near-interface O dangling bond back-bonded to two Hf for amorphous HfO$_2$ on monolayer WSe$_2$, 1.2 Å into the amorphous HfO2 from interface 2 by r2SCAN+rVV10 (remark: one site in one model; shallow levels aren't counted) => q (stable for all E$_F$ in the 1L-WSe$_2$ gap) -1 e